DFT results

crystal, system, method, remark, fragmentation energy at 0 K [eV]
gas-phase dissociation CH2=NH⁺ → CH2⁺ + NH, parent molecule: methanimine, ωB97M-V//ωB97X-D3(BJ), not checked against measurements, 7.20
gas-phase dissociation Ga(CH2Ph)Cl2⁺ → GaCl2 + CH2Ph⁺, -, ωB97M-V//ωB97X-D3(BJ), not checked against measurements, 1.40
dissociation of Ti(SH)₃⁺ into Ti(SH)₂⁺ and SH in the gas phase, -, ωB97M-V//ωB97X-D3(BJ), "not checked against measurements; unsure, as CCSD(T) disagrees", 2.83
gas-phase dissociation TaF5(OMe2)⁻ → TaF4(OMe2) + F⁻, -, ωB97M-V//ωB97X-D3(BJ), not checked against measurements, 3.46
gas-phase dissociation SH(OEt)⁻ → SH⁻ + OEt, -, ωB97M-V//ωB97X-D3(BJ), not checked against measurements; a structure keeps a stray imaginary mode, 0.50
breakup of the free negative ion GaBr⁻ into atomic gallium and Br⁻, -, ωB97M-V//ωB97X-D3(BJ), not checked against measurements, 1.13
bond cleavage in isolated VO(NH₂)₂⁻ giving VO(NH₂) + NH₂⁻, -, ωB97M-V//ωB97X-D3(BJ), "not checked against measurements; unsure, as CCSD(T) disagrees", 4.21
the gas-phase dissociation CFClBr2⁻ → CFBr2 + Cl⁻, -, ωB97M-V//ωB97X-D3(BJ), not checked against measurements, 0.91
splitting of Mn(CO)₄⁺ in vacuum into neutral Mn(CO)₃ and the CO cation, -, ωB97M-V//ωB97X-D3(BJ), not checked against measurements; the double hybrid and the other functionals disagree; far from the other functionals; a ground state's spin is unsure, 8.79
gas-phase dissociation tBuNHNH2⁺ → CH3C(CH2)(CH3)NHNH2 + H⁺, parent molecule: tert-butylhydrazine, ωB97M-V//ωB97X-D3(BJ), not checked against measurements, 10.57
dissociation of gaseous RuCl₂(CO)₄⁺ into RuCl(CO)₄ and Cl⁺, -, ωB97M-V//ωB97X-D3(BJ), not checked against measurements, 7.02
PF₂Cl⁻(g) → PFCl⁻(g) + F(g), -, ωB97M-V//ωB97X-D3(BJ), not checked against measurements, 4.70